NiSi (space group Pnma, orthorhombic), He interstitial defect (Heᵢ), in equilibrium with helium at 1 bar, assuming no compound precipitates | RPBE on rescaled r2SCAN geometries (remark: not checked against measurements) | log10 of the solubility in He atoms per host atom (100 °C): -59.3 | log10 of the solubility in He atoms per host atom (400 °C): -35.9 | log10 of the solubility in He atoms per host atom (800 °C): -25.1
Bi adatom on suspended single-layer 1H-MoS₂ with a single Nb_Mo substitution | r2SCAN+rVV10 (remark: not checked against measurements; assumes that the spin changes freely) | barrier to pass through the sheet from where it lands: 7.82 eV
amorphous TiO2 with 4.1 OH per nm², reaction O-H* + Hf(NMe2)4 → O-Hf(NMe2)3* + HNMe2 (Hf(NMe2)4 = tetrakis(dimethylamido)hafnium) at a full inhibitor layer of bis(dimethylamino)dimethylsilane (bound by SiMe2(NMe2)2 + H* → SiC4H12N* + C2H7N; 2.0 per nm²), less one molecule per cell,, 1.46 nm² cell, gas at 10 Pa | transition-state theory on HSE06-D3(BJ)//r2SCAN+rVV10 (remark: not checked against measurements; an unconfirmed saddle; one patch of a glass that a learned potential made; with estimated vibrations) | Arrhenius activation energy of the reaction from the adsorbed state (250 °C): 0.80 eV | log10 of the rate constant of the reaction from the adsorbed state in s⁻¹ (250 °C): 5.4 | log10 of the reverse rate constant in s⁻¹ (250 °C): 6.3 | log10 of the reaction probability per collision (250 °C): -0.1
Gd-substituted wurtzite AlN (41.7% cation-site substitution), fully relaxed, single Al₂₈Gd₂₀N₄₈ SQS | DFT (LDA) | longitudinal sound speed along c at open circuit: 6.24 km/s
regular In-O bond near the interface between a-Al₂O₃ and the bixbyite-structure In₂O₃(001) beneath it, 0.3 Å into the amorphous Al2O3 from interface 1, total charge 0, reaction: In-O + H2 → In-H + H-O | r2SCAN + harmonic transition-state theory (remark: one path at one site in one model; the bonds that change differ from those named; only H's modes are counted; no tunnelling; not checked against measurements) | kinetic isotope effect on the forward rate, hydrogen over deuterium (at 125 °C): 2.3 | kinetic isotope effect on the forward rate, hydrogen over deuterium (at 400 °C): 2.1
alpha-quartz SiO₂ (space group P3₂21, trigonal), O–Zr defect pair (Oᵢ–Zr_Si), charge -2, atom: Si with 5 O at 1.68 to 1.78 Å, 1.7 Å from the defect | PBEsol ΔSCF on r2SCAN geometries (remark: such values missed their lab check; the frozen core may make Si's shifts 10 to 20% too large) | core-level Si 2p binding-energy shift (relative to the perfect crystal): -2.17 eV
gaseous Pt(allyl)2⁺, doublet, cation of: bis(allyl)platinum | ωB97X-D3(BJ) | zero-point energy: 3.896 eV
bare Si(100), with buckled dimers (p(2×2)), C atom (in C3H9OSi; bonded to 3 H and Si; one of 3 alike) of reacted SiMe3(OMe) (split into C3H9OSi (on Si) and CH3 (on Si)), coverage 0.85 per nm² | r2SCAN ΔSCF on r2SCAN+rVV10 geometries (remark: not checked against measurements; other products may be lower) | core-level C 1s binding-energy shift (relative to C bonded to 3 H and Si in gaseous SiMe3(OMe)): -0.68 eV | initial-state part of the C 1s shift (relative to C bonded to 3 H and Si in gaseous SiMe3(OMe)): 0.82 eV | final-state (screening) part of the C 1s shift (relative to C bonded to 3 H and Si in gaseous SiMe3(OMe)): -1.50 eV
orthorhombic (Pca2_1) Hf₀.₅Zr₀.₅O₂(001) ferroelectric capacitor with W(110) electrodes at zero bias, 8 cation planes thick, ordered alloy, at +1% biaxial strain, bcc W strained to fit the film, abrupt single-domain model, polarization counted from cubic fluorite, at the interface that the polarization points toward | r2SCAN+rVV10 (remark: not checked against measurements) | distance from the film's outermost cations to the electrode's first plane: 2.54 Å | buckling of the electrode's first plane: 0.33 Å | Bader charge of the nearer half of the electrode: -0.04 e/nm² | mean Bader charge of the film's outermost O: -1.26 e | greatest height of the film's O beyond its outermost cations: 0.90 Å
clean Cu(111) surface, RuO4 adsorbed on a full inhibitor layer of 1,3-dimethylimidazol-2-ylidene (bound by IMe → C5H7N2* + ½ H2; 3.4 per nm²), A = 1.48 nm² per cell | r2SCAN+rVV10 (remark: not checked against measurements; the inhibitors move aside, over an unknown barrier) | molecular adsorption energy (negative if bound): -3.42 eV
substitutional W at the Co site 0.9 Å below the Co/Si-terminated CoSi(100) surface | BEEF-vdW on rescaled rev-vdW-DF2 geometries (remark: the same calculation in rev-vdW-DF2 missed its lab check on pure metals; the clean slab may be magnetic) | substitution energy (W taken from solid W, Co returned to ferromagnetic solid Co): 1.56 eV
the gas-phase dissociation Si(OMe)2(OEt) → Si(OMe)(OEt) + OCH3 | B2GP-PLYP-D3(BJ)//ωB97X-D3(BJ) (remark: not checked against measurements) | bond dissociation energy at 0 K: 2.86 eV
an extra Co atom in amorphous Si2N2O, charge +1, Fermi level at mid-gap, mean over cells' lowest sites | HSE06 on r2SCAN geometries (remark: not checked against measurements; a learned potential made the glass; the guest binds to a flaw of the glass in some cells) | solution energy (against a free Co atom): -2.00 eV
cleavage of free LaCl₂I⁺ into LaCl₂ and I with the charge retained on the I fragment | ωB97M-V//ωB97X-D3(BJ) (remark: not checked against measurements; includes a large, rough spin-orbit shift) | dissociation energy at 0 K: 5.11 eV
reaction Mo(Cp)* → Mo* + (Cp)* on Si-terminated tetragonal MoSi2(112) | RPBE//rev-vdW-DF2 (remark: a much lower path may exist) | activation barrier from the adsorbed reactant: 3.00 eV
a-InGaZnO (In:Ga:Zn = 3:1:2), Ga atom (bonded to 4 O; to 5 O without the defect; 2.18 Å from the defect) at an O vacancy (charge +2; the missing O was bonded to 3 In and 1 Ga; nearest metals Ga at 2.2 Å, In at 2.3 Å, In at 2.4 Å, In at 2.5 Å and Zn at 3.2 Å) | DFT-r2SCAN (remark: such values missed their lab check; a learned potential made the glass; the sign means little, as η is near 1) | quadrupole coupling C_Q of ⁷¹Ga: -13.8 MHz | field-gradient asymmetry η: 0.98